DFT results

Within PBE0-D3(BJ)//ωB97X-D3(BJ), the dissociation of an isolated TaCl3(OH) molecule into TaCl2(OH) and Cl⁻ upon capture of a free electron (remark: not checked against measurements; a ground state's spin is unsure) is found to have a thermochemical threshold energy at 0 K of 0.83 eV.

gaseous Mn(MeCp)(CO)2⁻ (doublet, anion of: dicarbonyl(methylcyclopentadienyl)manganese) was studied in ωB97X-D3(BJ), where its Hirshfeld charge on the Mn atom equals -0.03 e, its Hirshfeld charge on the methylcyclopentadienyl ligand equals -0.32 e, its Hirshfeld charge on each carbonyl ligand equals -0.32 e, its Hirshfeld spin population on the Mn atom equals 1.30, its Hirshfeld spin population on the methylcyclopentadienyl ligand equals 0.05 and its Hirshfeld spin population on each carbonyl ligand equals -0.18.

Within ωB97X-D3(BJ), gaseous Ni(CO)2 (name: dicarbonylnickel) is found to have a Hirshfeld charge on the Ni atom of 0.01 e and a Hirshfeld charge on each carbonyl ligand of -0.01 e.

the aqueous cleavage of the Si-O bond of Si(OH)-O at a corner of the cube Si8O12, whose other corners bear H (a cluster model of SiO2) by F⁻ (3 further explicit waters, etchant at 1 mol/L, associative path) was studied in r²SCAN-D4/SMD//B3LYP-D4 (remark: this method missed its lab check; B3LYP-D4 and ωB97M-V disagree, so the saddle may be misplaced), where its Gibbs energy barrier at 25 °C (largest rise from the reactants or any minimum reached first) equals 119.0 kJ/mol and its log10 of the Eyring rate per bond in s⁻¹ (25 °C, 1 mol/L of etchant) equals -8.1.

aqueous [MoO2(O2)(OH)]⁻ (roughly trigonal bipyramidal, singlet, ligand bound by 2 O; ligand, in any protonation state: peroxide) was studied in B3LYP-D4/C-PCM with no outer waters, where its O-H bond length of the most positive H equals 0.971 Å, its zero-point energy equals 62.9 kJ/mol and its coordination number of Mo equals 5.

The complex formed by aluminum substituting for silicon and an interstitial hydrogen atom in alpha-quartz O2Si (charge -1, spin 1/2, about C1 symmetry, nucleus: O with 2 Si at 1.60 to 1.63 Å, 2.41 Å from the atom with the most spin) was studied in HSE06 (remark: this charge is never the stable one), where its principal ¹⁷O hyperfine value (smallest in size) equals -9.75 MHz, its principal ¹⁷O hyperfine value (middle in size) equals -9.82 MHz, its principal ¹⁷O hyperfine value (largest in size) equals -21.6 MHz and its core-polarization part of the isotropic ¹⁷O hyperfine coupling equals 2.71 MHz.

Carbon substituting for oxygen in alpha-Al2O3 (R-3c, no. 167) (charge -1, spin 1/2, about C2 symmetry, nucleus: Al with 5 O at 1.87 to 2.10 Å and 1 C at 1.96 Å, 1.96 Å from the atom with the most spin, mean of 2 alike) was studied in HSE06, where its quadrupole coupling eQVzz/h of ²⁷Al equals -11.8 MHz, its field-gradient asymmetry η equals 0.09, its net spin on the atom (in its Voronoi cell) equals 0.031 electrons, its net s spin on the atom (in its PAW sphere) equals 0.007 electrons, its net p spin on the atom (in its PAW sphere) equals 0.010 electrons and its net d spin on the atom (in its PAW sphere) equals 0.006 electrons.

Within PBE0-D3(BJ), the gas-phase reaction SiBr4 → SiBr3 + Br is found to have a Si-Br distance to the leaving ligand in the reactant of 2.192 Å, a total Wiberg-Mayer bond order to the leaving ligand of 0.93, a relaxed force constant of the bond that breaks of 240 N/m, a Bader charge on the leaving ligand in the reactant of -0.67 e and an electronic dissociation energy to unrelaxed fragments of 373 kJ/mol.

Within rev-vdW-DF2, Pt(CH2CHCH2)(ad) + H(ad) → Pt(ad) + CH3CHCH2(ad) on PtSi(011) (Si termination, b < a < c) (remark: the saddle is mainly another motion than the bond's breaking) is found to have a Pt-C distance in the transition state (breaking bond) of 3.50 Å, a C-H distance in the transition state (forming bond) of 1.10 Å, a magnitude of the transition state's imaginary frequency (rigid slab) of 54 cm-1, a net Bader charge on the adsorbate in the transition state of -1.12 e and a zero-point correction to the forward barrier of 0.05 eV.

Potassium substituting for aluminum in ordered In0.125Al0.875N (Cm, no. 8) (chemically ordered alloy, 2a site, 4 N neighbors, mean bond length 1.91 Å) was studied in HSE06 (remark: a lower state may be missing; the host's gap may be too narrow), where its transition level above valence band (-1/-2) equals 1.94 eV and its transition level below conduction band (-1/-2) equals 2.61 eV.

One He atom in a-TiO2 was studied in rev-vdW-DF2 on r²SCAN+rVV10 geometries (remark: not checked against measurements; a learned potential made the glass), where its solution energy at the lowest site (from the free gas, negative if bound, median over 5 cells) equals 0.16 eV.

Within scalar-relativistic r²SCAN, an isolated neutral Co–Hg atom pair (collision: head-on, energy: CM frame, electronic state: lowest found) (remark: not checked against measurements) is found to have a distance of closest approach (at 300 eV) of 0.883 Å, a distance of closest approach (at 1000 eV) of 0.658 Å and a distance of closest approach (at 3000 eV) of 0.4812 Å.

interstitial hydrogen just below the niobium (110) surface (1.6 hydrogen atoms per nm², in the most stable of the sites lying up to 2.15 Å under the surface) was studied in rev-vdW-DF2 (remark: this method missed its lab check on pure metals), where its absorption energy (H taken from gaseous ½ H2, negative if exothermic) equals -0.22 eV and its energy relative to H on the surface equals 0.69 eV.

a single W_Ir defect on a site 4.6 Å under the stepped (211) surface of Ir was studied in rev-vdW-DF2, where its height of W above the clean surface's top atoms equals -4.58 Å, its displacement of W from the lattice site equals 0.02 Å, its distance from W to the nearest Ir equals 2.70 Å, its Bader charge of W equals 1.18 e and its largest displacement of a host atom equals 0.04 Å.

Within HSE06, NaSn5 (P-421m, no. 113) (cell and coordinates from the r²SCAN meta-GGA) is found to have a product ρλ of resistivity and mean free path (constant mean free path, along a) of 21.0 ×10⁻¹⁶ Ω m², a product ρλ of resistivity and mean free path (constant mean free path, along c) of 384 ×10⁻¹⁶ Ω m² and a product ρλ of resistivity and mean free path (constant mean free path, from the conductivity's mean over directions) of 30.7 ×10⁻¹⁶ Ω m².

Ruthenium at a substitutional site in Mo (Im-3m, no. 229) was studied in PBEsol on r²SCAN geometries (remark: not checked against measurements), where its solution energy (against bulk Ru) equals 0.63 eV.